* slab model of the orthorhombic Pca21 ZrO2 (011) surface (free-standing, 8 cation layers), polar along c, each face carrying 4 H2O per 38 Å² surface cell: r²SCAN on r²SCAN+rVV10 geometries (remark: not checked against measurements; some molecules are loosely bound and turn easily; sensitive to the arrangement of H) vacuum-level shift on going from the negatively to the positively polarised face -0.87 eV
* slab model of the orthorhombic Pca21 Hf0.5Zr0.5O2 (111) surface (free-standing, 5 cation layers), 1 H2O adsorbed per side and 1 H⁺ moved to the negative side from the positive side for every 45 Å², alternately stacked Hf and Zr planes, polar direction parallel to c: LDA on r²SCAN+rVV10 geometries (remark: not checked against measurements; sensitive to the arrangement of H) vacuum-level shift on going from the negatively to the positively polarised face 0.68 eV
* freestanding polar orthorhombic (Pmn2_1) HfO2 (011) slab with 5 cation layers, planes indexed in a 3.4 Å × 5.1 Å × 3.8 Å cell, F⁻ adsorbates (positive face) and O-site F (negative face), each at a coverage of 1 per 43 Å² cell: PBEsol on r²SCAN+rVV10 geometries (remark: not checked against measurements; it may have no barrier to the lower form; only metastable) vacuum-level shift on going from the negatively to the positively polarised face 0.41 eV